First-principles data

InAl<sub>2</sub>AsSb<sub>2</sub>(11-20) in P3m1, no. 156, 6.6-Å-thick slab by DFT (r2SCAN) -> calculated smallest direct gap 0.534 eV